ordered CaAl$_2$Se$_{1.5}$S$_{2.5}$ [No. 1] by TPSS (remark: doubtful: it includes the strain energy of another functional's geometry) → excess enthalpy over a mechanical mixture of Cccm CaAl$_2$Se$_4$ and Cccm CaAl$_2$S$_4$ 9.027 meV per atom